Q: What does r²SCAN give for Si on Hf's site next to interstitial Cu in monoclinic HfO2 [P21/c] (charge -1)?
A: The Bader charge of O (one atom 4.0 Å from the defect's centre) is -1.29 e, the Bader charge of Hf (mean over 2 atoms 4.1 Å from the defect's centre) is 2.65 e and the Bader charge of O (one atom 4.6 Å from the defect's centre) is -1.35 e.

Task: estimate the r²SCAN result for a pair made of C on the O site and Mg on the Al site in sapphire (Al$_2$O$_3$) (charge +1).
Answer: Bader charge of O (one atom 3.4 Å from the defect's centre) -1.67 e, Bader charge of O (one atom 4.7 Å from the defect's centre) -1.67 e, Bader charge of O (one atom 4.8 Å from the defect's centre) -1.67 e and Bader charge of Al (one atom 4.8 Å from the defect's centre) 2.50 e

Task: estimate the r²SCAN on r²SCAN+rVV10 geometries result for a surface O atom (bonded to 2 La, and to Ta of the adsorbate; level with the adsorbate-free surface's top heavy atom) beside the adsorbed product of the step O-H* + O-Ta(NMe2)4* → (O)2Ta(NMe2)3* + HNMe2 (earlier: Ta(NMe2)5 binds at O-H and loses NMe2 as HNMe2) on hydroxylated (0001) surface of hexagonal La$_2$O$_3$ with 10.0 OH groups per nm² (coverage 0.83 per nm²) (remark: one of several forms of this termination; the surface is metastable, as it has a lower form; the product may have lower forms; a little less sure, as it converged slowly).
Answer: Bader charge of O (with the core hole, counting its charge) -0.77 e